Computed values

According to LDA, 2H-niobium disulfide in P6_3/mmc (2H (trigonal prismatic) before optimization) has an energy of formation of -1.19 eV per atom. Measurements on NbS2 (phase not stated) find a formation enthalpy of -356 kJ/mol (298.15 K). At the r2SCAN level, MoNb6Pd in I4/mmm (ε_biax = -1.5% in the (110) plane) shows a strain normal to the (110) plane of 1.687 %. At the HSE06 level, Cr7Si in Pm-3 shows an energy of formation of 0.85 eV per atom. At the TPSS level, Ge2SiN4 in I-42d (+1% uniaxial strain along [001]) shows a computed smallest direct gap of 2.947 eV.